Calculated properties

a-(ZrO2)0.55(TiO2)0.25(HfO2)0.2 by r2SCAN+rVV10 (remark: a learned potential made the glass) → mean Born charge (Hf) 5.17 e, mean Born charge (O) -2.58 e, mean Born charge (Ti) 4.89 e, mean Born charge (Zr) 5.26 e
a-(HfO2)0.52(TiO2)0.48 by r2SCAN+rVV10 (remark: a learned potential made the glass) → mean Born charge (Hf) 5.27 e, mean Born charge (O) -2.56 e, mean Born charge (Ti) 5.01 e
amorphous 50.4B2O3·49.6CaO by r2SCAN+rVV10 (remark: a learned potential made the glass) → mean Born charge (B) 2.20 e, mean Born charge (Ca) 2.39 e, mean Born charge (O) -1.69 e
a-Si49C40N11 (at.%, ρ = 2.800 g/cm³) by r2SCAN+rVV10 (remark: a learned potential made the glass) → mean Born charge (C) -2.59 e, mean Born charge (N) -2.95 e, mean Born charge (Si) 2.75 e
amorphous Si34Ge8Se58 by r2SCAN+rVV10 (remark: a learned potential made the glass) → mean Born charge (Ge) 1.76 e, mean Born charge (Se) -1.30 e, mean Born charge (Si) 1.81 e
a-(SnO2)0.675(In2O3)0.325 by r2SCAN+rVV10 (remark: a learned potential made the glass) → mean Born charge (In) 3.35 e, mean Born charge (O) -2.11 e, mean Born charge (Sn) 4.03 e
amorphous C46H32Si22 at 2.333 g/cm³ by r2SCAN+rVV10 (remark: a learned potential made the glass) → mean Born charge (C) -1.13 e, mean Born charge (H) -0.04 e, mean Born charge (Si) 2.40 e
amorphous 38.5Al2O3·51.9SiO2·9.6Ta2O5 by r2SCAN+rVV10 (remark: a learned potential made the glass) → mean Born charge (Al) 2.83 e, mean Born charge (O) -1.80 e, mean Born charge (Si) 3.28 e, mean Born charge (Ta) 4.91 e
a-Ga11Ge31Se58 by r2SCAN+rVV10 (remark: a learned potential made the glass) → mean Born charge (Ga) 2.43 e, mean Born charge (Ge) 2.30 e, mean Born charge (Se) -1.69 e
amorphous Hf58Al25Ta17 oxide by r2SCAN+rVV10 (remark: a learned potential made the glass) → mean Born charge (Al) 3.05 e, mean Born charge (Hf) 4.96 e, mean Born charge (O) -2.37 e, mean Born charge (Ta) 5.80 e
amorphous 37.3TiO2·32.1GeO2·26.9HfO2·3.6La2O3 by r2SCAN+rVV10 (remark: a learned potential made the glass) → mean Born charge (Ge) 3.81 e, mean Born charge (Hf) 5.11 e, mean Born charge (La) 4.40 e, mean Born charge (O) -2.29 e, mean Born charge (Ti) 4.68 e
a-As50Sb14Se36 by r2SCAN+rVV10 (remark: a learned potential made the glass) → mean Born charge (As) 0.46 e, mean Born charge (Sb) 2.56 e, mean Born charge (Se) -1.64 e
a-Ge24Te11Se65 by r2SCAN+rVV10 (remark: a learned potential made the glass) → mean Born charge (Ge) 2.38 e, mean Born charge (Se) -0.97 e, mean Born charge (Te) 0.60 e
amorphous Ta52Hf48 oxide by r2SCAN+rVV10 (remark: a learned potential made the glass) → mean Born charge (Hf) 5.20 e, mean Born charge (O) -2.49 e, mean Born charge (Ta) 6.02 e
a-Zr0.48Al0.31Hf0.21O1.144N0.467 by r2SCAN+rVV10 (remark: a learned potential made the glass) → mean Born charge (Al) 2.99 e, mean Born charge (Hf) 4.80 e, mean Born charge (N) -3.09 e, mean Born charge (O) -2.50 e, mean Born charge (Zr) 4.93 e
a-(SnO2)0.658(Ga2O3)0.268(In2O3)0.074 by r2SCAN+rVV10 (remark: a learned potential made the glass) → mean Born charge (Ga) 3.06 e, mean Born charge (In) 3.35 e, mean Born charge (O) -2.06 e, mean Born charge (Sn) 4.05 e